| crystal | space group | case | theory | remark | result |
|---|---|---|---|---|---|
| trigonal ZnAl2 | #164 | (0001) plane strained biaxially by -3% | DFT-PBE | - | density of states N(E) averaged over approximately EF ± 0.2 eV 0.358 states/eV per atom; average Fermi velocity 12.44 10⁵ m/s; energy difference ΔE with respect to the unstrained lattice 18.37 meV/atom; mean in-plane stress σ∥ (positive = tensile) -5.593 GPa |
| Ti2HfCN2 | I4/mmm | - | DFT-PBEsol | doubtful: it includes the strain energy of another functional's geometry | formation energy from the elements -1.53 eV/atom |